Simulation summary

- AlCoPt (space group P-62m): PBEsol+DMFT largest long-lived d-shell local moment in the paramagnetic state 0.761 Bohr magnetons, maximum instantaneous local moment of a d shell 1.477 Bohr magnetons, effective mass enhancement 2.703
- Mo3N4Ti (space group P2/m), +1.5% biaxial strain parallel to (001): PET-MAD-S 1.6 (machine-learned potential) energy relative to the unstrained structure 5.781 meV/atom, average of the two in-plane principal stresses (tension taken as positive) 6.209 GPa
- Hg2SnTe4Zn (space group R3m): r²SCAN enthalpy of formation -0.17 eV atom⁻¹
- SiO2 (silica) (space group P2_12_12_1), +1% biaxial strain parallel to (010): GGA-PBEsol theoretical E_gap 5.53 eV [measured: unstrained SiO2 (quartz, P3121): band gap 9.0 eV (approximate)]